Calculated properties

Calculations on monoclinic NaCu₄F₈ (space group C2/m) with r²SCAN yield a saturation magnetization of 0.19 T and a spin polarisation at the Fermi level of -100 %.
Calculations on trigonal BaEu₂I₆ (space group P-31m) with r2SCAN+rVV10 yield a saturation magnetization of 0.38 T.
With r2SCAN+U, we obtain for triclinic Rb₂BaPu₃O₁₂ (space group P-1) a saturation magnetization of 0.073 T.
With r²SCAN, we obtain for monoclinic KUBS₄ (space group P2₁/m) a saturation magnetization of 0.15 T.